crystal & space group & case & theory & result \\
\hline
Ga₃Al₂P₃Sb₂ & Imm2 & - & MACE-MPA-0 (machine-learned potential) & ΔH_f -0.3 eV atom⁻¹ \\
Mg3SOSe & Cc & - & HSE06 & average volume per atom 19 Å^3/atom \\
Sc₂GaAlN₄ & P3m1 & - & PBEsol & electron effective mass m* 0.29 m₀ \\
In₃Al₂N₂P₃ & R3m & +2.4% uniaxial strain along [1-100] & PET-OMAD-S (machine-learned potential) & lowest zone-center optical phonon frequency (negative if imaginary) 40.45 cm^-1 \\